Computed values

Task: estimate the rev-vdW-DF2 result for HCOOH on the (110) surface of molybdenum precovered with 2.7 N(CH3)2 species per nm² (1.12 nm² cell).
Answer: nearest-neighbour O_ads–Mo_surf distance 2.15 Å, nearest-neighbour C_ads–Mo_surf distance 2.21 Å, max. O-C bond length (adsorbate) 1.49 Å, C–H bond distance in the adsorbate 1.11 Å and O–H bond distance in the adsorbate 0.98 Å